Crystal, Space group, Functional, Elastic constant (C11) [GPa], Elastic constant (C12) [GPa], Elastic constant (C13) [GPa], Elastic constant (C22) [GPa], Elastic constant (C23) [GPa], Elastic constant (C33) [GPa]
CoV(PO4)2, P21/m, r2SCAN+U, 143, 6.6, 64.4, 124, 6.3, 169